Calculations on Fe6Ni5Rh in Cmmm, no. 65 with r²SCAN + SOC yield a magnetic anisotropy energy density of 0.065 MJ/m³ and a magnetic anisotropy ΔE of 0.0051 meV per magnetic atom. Calculations on NiSe5 in Cmmm, no. 65 with r²SCAN + SOC yield a magnetic anisotropy energy density of 0.082 MJ/m³ and a magnetic anisotropy ΔE of 0.065 meV per magnetic atom.